Compound	Space group	Method	Result
Cs<sub>2</sub>GeAs<sub>2</sub>	Ibam	DFT (r2SCAN)	density 4.33 g/cm³; energy above competing phases -51 meV/atom; cohesive energy 2.75 eV/atom
Tl<sub>4</sub>Sr<sub>5</sub>O<sub>7</sub>	P2<sub>1</sub>/m	DFT (r2SCAN)	density 7.08 g/cm³; energy above competing phases 25 meV/atom; cohesive energy 4.43 eV/atom
Ta<sub>7</sub>S	P4/nmm	r2SCAN+rVV10	density 15.35 g/cm³; cohesive energy 7.95 eV/atom; states at Fermi level 0.88 per eV per atom
YTaSb<sub>2</sub>O<sub>7</sub>	C222<sub>1</sub>	DFT (r2SCAN)	density 6.76 g/cm³; energy above competing phases 133 meV/atom; cohesive energy 5.82 eV/atom
Mo<sub>3</sub>AlB<sub>8</sub>	P6/mmm	DFT (r2SCAN)	density 6.47 g/cm³; energy above competing phases 135 meV/atom; cohesive energy 6.05 eV/atom; states at Fermi level 0.25 per eV per atom
GeV<sub>2</sub>F<sub>12</sub>	R-3	r2SCAN+U+rVV10	density 3.75 g/cm³; energy above competing phases 27 meV/atom
Cs<sub>2</sub>Sc<sub>18</sub>S<sub>21</sub>	P-62m	DFT (r2SCAN)	density 3.48 g/cm³; energy above competing phases 31 meV/atom; cohesive energy 5.40 eV/atom; states at Fermi level 0.39 per eV per atom
CsMg4As3	P4/mmm	DFT (r2SCAN)	density 3.49 g/cm³; energy above competing phases -19 meV/atom; cohesive energy 2.85 eV/atom